RPBE//rev-vdW-DF2 gives the reaction SiH3CH3* → SiH2CH3* + H* on Si-terminated TaSi2(10-12) precovered with 6.5 I per nm² (1.53 nm² cell) (remark: the barrier may be far too high, as the path may not begin at the reactant's lowest pose; the surface itself rearranges; the layer rearranges into a higher form than its reference, and a lower one may exist; the search may have missed a lower arrangement of the layer; the barrier may be far too high, as the top wasn't joined to the reactant; getting through the layer probably has a higher barrier; no saddle, as the path falls straight to the products) an E_max(proposed path) − E(gas-phase reactant) of 2.19 eV. rev-vdW-DF2 gives the reaction Rh(Me-amd)(CO)2* → Rh(CO)2* + Me-amd* on Rh(111) precovered with 5.1 C2H5 per nm² (1.57 nm² cell, Me-amd: N,N'-dimethylacetamidinate) (remark: this method missed its lab check on clean surfaces' barriers; any barrier to entering the layer is left out; no saddle, and the path may rise further) an E_max(proposed path) − E(gas-phase reactant) of -0.25 eV.